Simulation summary

Ca3P4 [Fdd2] by r²SCAN => dE_g/dP -38.3 meV/GPa, theoretical slope of E_g versus the natural logarithm of volume 2.04 eV, theoretical derivative of the smallest direct gap with respect to ln V 1.40 eV, modulus of hydrostatic compression 53.4 GPa
YNiCu2Ga [Imm2] by r²SCAN => resistivity × MFP, worst axis 20.4 ×10⁻¹⁶ Ω m²
Sr2YSbO6 [Fm-3m] by r²SCAN => O 2p electron count per atom (filled states) 5.1, centroid of the occupied O 2p PDOS (E_VBM = 0) -1.84 eV
CsBiVI6 [P312] by r2SCAN+U+rVV10 => ⟨q_Bader⟩(Cs) 0.84 e, ⟨q_Bader⟩(Bi) 1.21 e, ⟨q_Bader⟩(V) 1.24 e, ⟨q_Bader⟩(I) -0.55 e